DD-r2SCAN predicts that interstitial N in alpha-Al2O3 in R-3c (net spin 1 μB at charge +2 and 2 μB at charge +1) (remark: the same atoms are lower as another defect; a lower electronic state was found; one vibration describes it poorly; such values missed their lab check) has a Huang–Rhys factor on the q = +2 potential energy surface, starting from the q = +1 structure of 27, a ħΩ (charge +2, +2/+1 configuration coordinate) of 106 meV, a Huang–Rhys factor on the q = +1 potential energy surface, starting from the q = +2 structure of 110 and a ħΩ (charge +1, +2/+1 configuration coordinate) of 53 meV.
DD-r2SCAN predicts that an yttrium substitutional on germanium (Y$_{Ge}$) in quartz-type GeO$_2$ (overall spin moment 2 μB when the defect charge is +1, 1 μB when it is 0) (remark: it has rearranged away from the named sites; the same atoms are lower as another defect; the spin is unsure; one vibration describes it poorly; such values missed their lab check) has a Huang–Rhys factor on the q = +1 potential energy surface, starting from the q = 0 structure of 82, a ħΩ (charge +1, +1/0 configuration coordinate) of 16 meV, a Huang–Rhys factor on the q = 0 potential energy surface, starting from the q = +1 structure of 99, a ħΩ (charge 0, +1/0 configuration coordinate) of 18 meV, an emission linewidth at 0 K for electron capture by the +1 charge state of 0.45 eV and a full width at half maximum of the emission band at 0 K for hole capture at charge 0 of 0.43 eV.
r2SCAN predicts that a defect pair of the oxygen vacancy and the zirconium vacancy (V$_{O}$–V$_{Zr}$) in hafnium zirconium oxide (HfZrO$_4$) in Pc, no. 7 (O position, neighbour shell 2 Hf + 2 Zr averaging 2.19 Å, spin moment 0 μB at q = +2, 1 μB at q = +1, metastable at q = +1) (remark: a lower electronic state was found; one vibration describes it poorly; from an extrapolated curve; such values missed their lab check) has a Huang–Rhys factor on the q = +1 potential energy surface, starting from the q = +2 structure of 120.
HSE06 predicts that a defect pair of a boron substitutional on carbon and a hydrogen interstitial defect (B$_{C}$–H$_{i}$) in 4H-SiC (C_k site, net magnetic moment 1 μB when the charge is -1 and 0 μB when it is -2) (remark: one charge is never the lowest (negative U); the pair isn't bound at some charges; one vibration describes it poorly; from an extrapolated curve; such values missed their lab check) has a Huang–Rhys factor on the q = -2 potential energy surface, starting from the q = -1 structure of 16.
HSE06 predicts that a defect pair of a beryllium substitutional on gallium and the arsenic vacancy (Be$_{Ga}$–V$_{As}$) in zinc-blende GaAs in F$\bar{4}$3m, no. 216 (net spin moment: 0 μB for charge 0, 1 μB for charge -1, metastable defect configuration for charge 0) (remark: one charge is never the lowest (negative U); one vibration describes it poorly; such values missed their lab check) has a Huang–Rhys factor on the q = 0 potential energy surface, starting from the q = -1 structure of 33, a ħΩ (charge 0, 0/-1 configuration coordinate) of 11 meV, a Huang–Rhys factor on the q = -1 potential energy surface, starting from the q = 0 structure of 39, a ħΩ (charge -1, 0/-1 configuration coordinate) of 12 meV and a full width at half maximum of the emission band at 0 K for hole capture at charge -1 of 0.13 eV.
DD-r2SCAN gives a defect pair of interstitial oxygen and interstitial oxygen (O$_{i}$–O$_{i}$) in indium gallium zinc oxide (InGaZnO$_4$) in P2/m, no. 10 (ordered cation arrangement, net magnetization 0 μB (q = +2), 1 μB (q = +1), local-minimum rather than ground-state structure for q = +2) (remark: a lower electronic state was found; one charge is never the lowest (negative U); the pair isn't bound at some charges; one vibration describes it poorly; such values missed their lab check) a Huang–Rhys factor on the q = +2 potential energy surface, starting from the q = +1 structure of 39, a ħΩ (charge +2, +2/+1 configuration coordinate) of 34 meV and a ħΩ (charge +1, +2/+1 configuration coordinate) of 36 meV.
HISS gives a defect pair of a fluorine substitutional on oxygen and a tin substitutional on silicon (F$_{O}$–Sn$_{Si}$) in α-quartz SiO$_2$ (net spin moment: 0 μB for charge +1, 1 μB for charge 0, metastable defect configuration for charge +1) (remark: it has rearranged away from the named sites; one vibration describes it poorly; such values missed their lab check) a Huang–Rhys factor on the q = +1 potential energy surface, starting from the q = 0 structure of 100, a ħΩ (charge +1, +1/0 configuration coordinate) of 18 meV, a Huang–Rhys factor on the q = 0 potential energy surface, starting from the q = +1 structure of 120, a ħΩ (charge 0, +1/0 configuration coordinate) of 17 meV, an emission linewidth at 0 K for electron capture by the +1 charge state of 0.56 eV and a full width at half maximum of the emission band at 0 K for hole capture at charge 0 of 0.55 eV.
DD-r2SCAN gives interstitial tellurium (Te$_{i}$) in zinc-blende CdTe (overall spin moment 0 μB when the defect charge is +2, 1 μB when it is +1) (remark: the same atoms are lower as another defect; one vibration describes it poorly; from an extrapolated curve; such values missed their lab check) a Huang–Rhys factor on the q = +2 potential energy surface, starting from the q = +1 structure of 99.
DD-r2SCAN predicts that a defect pair of a boron substitutional on gallium and a lithium substitutional on gallium (B$_{Ga}$–Li$_{Ga}$) in alpha-GaN (overall spin moment 0 μB when the defect charge is 0, 1 μB when it is -1) (remark: the same atoms are lower as another defect; a lower electronic state was found; one vibration describes it poorly; from an extrapolated curve; such values missed their lab check) has a Huang–Rhys factor on the q = -1 potential energy surface, starting from the q = 0 structure of 61.
r2SCAN gives a bismuth substitutional on silicon (Bi$_{Si}$) in Si$_2$N$_2$O in Cmc2$_1$, no. 36 (net spin moment: 1 μB for charge -2, 0 μB for charge -3, metastable defect configuration for charge -2) (remark: it has rearranged away from the named sites; one charge is never the lowest (negative U); the same atoms are lower as another defect; one vibration describes it poorly; such values missed their lab check) a Huang–Rhys factor on the q = -2 potential energy surface, starting from the q = -3 structure of 64, a ħΩ (charge -2, -2/-3 configuration coordinate) of 13 meV, a Huang–Rhys factor on the q = -3 potential energy surface, starting from the q = -2 structure of 86, a ħΩ (charge -3, -2/-3 configuration coordinate) of 19 meV and a full width at half maximum of the emission band at 0 K for hole capture at charge -3 of 0.44 eV.
HISS predicts that interstitial gallium (Ga$_{i}$) in zinc-blende GaP in F$\bar{4}$3m, no. 216 (overall spin moment 0 μB when the defect charge is +1, 1 μB when it is 0) (remark: one charge is never the lowest (negative U); one vibration describes it poorly; such values missed their lab check) has a Huang–Rhys factor on the q = +1 potential energy surface, starting from the q = 0 structure of 55, a ħΩ (charge +1, +1/0 configuration coordinate) of 19 meV, a ħΩ (charge 0, +1/0 configuration coordinate) of 12 meV and a full width at half maximum of the emission band at 0 K for hole capture at charge 0 of 0.14 eV.
r2SCAN predicts that Bi on Si's site next to Sb on Si's site in diamond cubic Si in Fd-3m (net spin 1 μB at charge +1 and 0 μB at charge 0) (remark: it has rearranged away from the named sites; the pair isn't bound at some charges; one vibration describes it poorly; from an extrapolated curve; such values missed their lab check) has a Huang–Rhys factor on the q = 0 potential energy surface, starting from the q = +1 structure of 16.
HSE06 gives Ge on Si's site next to interstitial H in beta-Si3N4 in P63/m (net spin 0 μB at charge +1 and 1 μB at charge 0) (remark: it has rearranged away from the named sites; one charge is never the lowest (negative U); one vibration describes it poorly; from an extrapolated curve; such values missed their lab check) a Huang–Rhys factor on the q = 0 potential energy surface, starting from the q = +1 structure of 75.
HISS predicts that a defect pair of a silicon substitutional on aluminum and the nitrogen vacancy (Si$_{Al}$–V$_{N}$) in w-AlN (overall spin moment 0 μB when the defect charge is -2, 1 μB when it is -3) (remark: one charge is never the lowest (negative U); one vibration describes it poorly; such values missed their lab check) has a Huang–Rhys factor on the q = -2 potential energy surface, starting from the q = -3 structure of 23, a ħΩ (charge -2, -2/-3 configuration coordinate) of 44 meV, a Huang–Rhys factor on the q = -3 potential energy surface, starting from the q = -2 structure of 33, a ħΩ (charge -3, -2/-3 configuration coordinate) of 36 meV and a full width at half maximum of the emission band at 0 K for hole capture at charge -3 of 0.40 eV.
HSE06 predicts that a nitrogen substitutional on oxygen (N$_{O}$) in rock-salt MgO (overall spin moment 0 μB when the defect charge is +3, 1 μB when it is +2) (remark: it has rearranged away from the named sites; a lower electronic state was found; one charge is never the lowest (negative U); one vibration describes it poorly; such values missed their lab check) has a Huang–Rhys factor on the q = +3 potential energy surface, starting from the q = +2 structure of 28, a ħΩ (charge +3, +3/+2 configuration coordinate) of 72 meV, a Huang–Rhys factor on the q = +2 potential energy surface, starting from the q = +3 structure of 100 and a ħΩ (charge +2, +3/+2 configuration coordinate) of 41 meV.
HISS gives a gold substitutional on gallium (Au$_{Ga}$) in β-Ga$_2$O$_3$ (Ga site, CN = 6 (O), d$_{avg}$ = 2.00 Å, M = 1 μB (q = -1), 0 μB (q = -2)) (remark: it has rearranged away from the named sites; one vibration describes it poorly; such values missed their lab check) a Huang–Rhys factor on the q = -1 potential energy surface, starting from the q = -2 structure of 120, a ħΩ (charge -1, -1/-2 configuration coordinate) of 13 meV, a Huang–Rhys factor on the q = -2 potential energy surface, starting from the q = -1 structure of 140 and a ħΩ (charge -2, -1/-2 configuration coordinate) of 13 meV.
DD-r2SCAN predicts that a defect pair of a magnesium substitutional on hafnium and the oxygen vacancy (Mg$_{Hf}$–V$_{O}$) in m-HfO$_2$ (O site, CN = 3 (Hf), d$_{avg}$ = 2.08 Å, M = 0 μB (q = +2), 1 μB (q = +1)) (remark: one charge is never the lowest (negative U); one vibration describes it poorly; from an extrapolated curve; such values missed their lab check) has a Huang–Rhys factor on the q = +2 potential energy surface, starting from the q = +1 structure of 37.
r2SCAN gives a hydrogen interstitial defect (H$_{i}$) in zircon-type ZrSiO$_4$ (net spin moment: 1 μB for charge 0, 0 μB for charge -1, metastable defect configuration for charge 0) (remark: one charge is never the lowest (negative U); one vibration describes it poorly; such values missed their lab check) a Huang–Rhys factor on the q = 0 potential energy surface, starting from the q = -1 structure of 37, a ħΩ (charge 0, 0/-1 configuration coordinate) of 42 meV, a Huang–Rhys factor on the q = -1 potential energy surface, starting from the q = 0 structure of 40, a ħΩ (charge -1, 0/-1 configuration coordinate) of 53 meV and a full width at half maximum of the emission band at 0 K for hole capture at charge -1 of 0.62 eV.
r2SCAN predicts that an iridium substitutional on zirconium (Ir$_{Zr}$) in baddeleyite (ZrO$_2$) (overall spin moment 0 μB when the defect charge is -1, 1 μB when it is -2) (remark: a lower electronic state was found; one charge is never the lowest (negative U); one vibration describes it poorly; such values missed their lab check) has a Huang–Rhys factor on the q = -1 potential energy surface, starting from the q = -2 structure of 110, a ħΩ (charge -1, -1/-2 configuration coordinate) of 25 meV and a ħΩ (charge -2, -1/-2 configuration coordinate) of 17 meV.
r2SCAN gives a chlorine substitutional on oxygen (Cl$_{O}$) in cuprite (Cu$_2$O) (overall spin moment 0 μB when the defect charge is +1, 1 μB when it is 0) (remark: it has rearranged away from the named sites; one charge is never the lowest (negative U); one vibration describes it poorly; one charge would lose its carrier to a band; such values missed their lab check) a Huang–Rhys factor on the q = +1 potential energy surface, starting from the q = 0 structure of 6.8, a ħΩ (charge +1, +1/0 configuration coordinate) of 15 meV and a ħΩ (charge 0, +1/0 configuration coordinate) of 18 meV.